r²SCAN predicts that the hafnium tungsten oxide HfWO5 (C2, monoclinic) (+3.6% biaxial (100) strain at constant perpendicular cell length) (remark: doubtful) has a hole effective mass (harmonic mean over directions) of 3.020 m_0.
GGA-PBE predicts that GeSi5 (Imm2, orthorhombic) (strained +2.4% in shear between [100] and [001]) has a hole effective mass (harmonic mean over directions) of 0.209 m_0, a strain energy of 2.803 meV/atom and a shearing stress of 1.788 GPa.
revPBE gives the hafnium titanium oxide Hf3TiO8 (P-4m2, tetragonal) (remark: doubtful) a hole effective mass (harmonic mean over directions) of 1.207 m_0.
GLLB-SC gives B3NP2 (Imm2, orthorhombic) (+3% biaxial (100) strain at constant perpendicular cell length) a hole effective mass (harmonic mean over directions) of 0.303 m_0.
GGA-PBEsol predicts that Ba3ZrTi2O9 (P4/mmm) (remark: doubtful) has a hole effective mass (harmonic mean over directions) of 1.242 m_0.
r²SCAN gives the cadmium zinc telluride CdZn3Te4 (P3m1, trigonal) (+2.4% biaxial (0001) strain at constant perpendicular cell length) a hole effective mass (harmonic mean over directions) of 0.292 m_0.
rSCAN predicts that Ge7Si3 (R3m, rhombohedral) (at 2 GPa) has a hole effective mass (harmonic mean over directions) of 0.127 m_0.
DFT-LDA predicts that SnGe3Si2N8 (Pm, monoclinic) (biaxial ε∥ = +0.5%, (001) plane) (remark: doubtful) has a hole effective mass (harmonic mean over directions) of 2.224 m_0.
GGA-PBEsol predicts that the scandium indium nitride Sc5InN6 (P2/m, monoclinic) (biaxial ε∥ = +1.6%, (001) plane) has a hole effective mass (harmonic mean over directions) of 0.423 m_0, a strain energy of 8.133 meV/atom and a mean in-plane stress σ∥ (positive = tensile) of 7.171 GPa.
PBE+U gives CsRbMnHgF6 (P42/mmc, tetragonal) (remark: doubtful) a hole effective mass (harmonic mean over directions) of 1.134 m_0.
revPBE gives CdZnGe2O6 (R3, rhombohedral) (remark: doubtful) a hole effective mass (harmonic mean over directions) of 2.906 m_0.
rev-vdW-DF2 predicts that PbZnNCl (P3m1) (+1.5% biaxial strain in the (0001) plane) has a hole effective mass (harmonic mean over directions) of 1.200 m_0, a strain energy of 2.098 meV/atom and a mean in-plane stress σ∥ (positive = tensile) of 1.219 GPa.